[r²SCAN] low-density amorphous structure of InGaZnO₄ at 4.75 grams per cubic centimetre, O atom (bonded to 1 In, 1 Ga and 1 Zn; 2.90 Å from the defect) at an O vacancy holding one H (charge +1; as H on metal; the missing O was bonded to 2 In and 1 Ga; nearest metals Ga at 1.7 Å, In at 2.1 Å, Zn at 3.3 Å, In at 3.4 Å and In at 3.6 Å) (remark: not checked against measurements; a learned potential made the glass; includes a lasting rearrangement of the glass; without the cell's charged background, about 0.2 eV higher per unit of positive charge; with the core hole its sign may differ): initial-state chemical shift of the O 1s binding energy from its mean in the defect-free film = 0.04 eV, initial-state oxygen 1s core-electron binding energy minus that of the same atom without the defect = 0.19 eV